Compound & Case & Functional & Remark & Position of the band's lowest-lying mode in the harmonic approximation [1/cm] & Highest harmonic frequency in the band [1/cm] \\
\hline
pristine Ru(0001) slab & band of the rock of CH3 bonded to In (the lower in wavenumber of 2 such; 3 modes per cell) at the reacting site after the step InMe3 → InMe2* + Me*, 1.0 nm² cell & r2SCAN+rVV10 & such values missed their lab check in r2SCAN+rVV10; the product may have lower forms & 616 & 672 \\
pristine Mo(110) slab & band of the in-plane vibration of H bonded to three Mo (mixed with the up-and-down vibration of H bonded to three Mo; 2 modes per cell) at the reacting site before the step Me* + H* → CH4 (earlier: CH4 dissociates at a bond to H), 1.1 nm² cell & r2SCAN+rVV10 & such values missed their lab check in r2SCAN+rVV10 & 839 & 871 \\
hydroxylated monoclinic HfO2(-111), with 2.3 terminal OH and 2.3 bridging OH per nm² & band of the bend of CH bonded to two C and Ru (mixed with the C-C stretch of CH bonded to two C and Ru; the 3rd highest in wavenumber of 6 such; 2 modes per cell) at the reacting site after the step O-H* + RuCp2 → O-Ru(C5H5)* + CpH, 1.3 nm² cell & r2SCAN+rVV10 & such values missed their lab check in r2SCAN+rVV10; the product may have lower forms & 1062 & 1073 \\
otherwise uncovered (001) face of silicon in its 2×1 reconstruction & band of the bend of CH bonded to three Si (2 modes per cell) at the reacting site before the step Cl* + H* → HCl(g) (at neighbouring atoms of two dimers in one row (Si-Cl and C-H)), 2.4 nm² cell & r2SCAN+rVV10 & - & 919 & 935 \\